{"compound": "MoIrPt₈", "space_group": "P4/m", "method": "r²SCAN+SOC", "remark": "doubtful: it includes the strain energy of another functional's geometry", "E_mix (ref. IrPt₄ and MoPt₄, both I4/m) [meV atom⁻¹]": -25.61}